Computed values

A Zn atom (bonded to 4 O at 1.89 to 2.15 Å) in low-density a-InGaZnO4 (ρ = 4.75 g/cm³) (defect-free, quenched sample 1) was studied in LAK on r²SCAN geometries (remark: such values missed their lab check; a learned potential made the glass), where its quadrupole coupling C_Q of ⁶⁷Zn equals 29.8 MHz.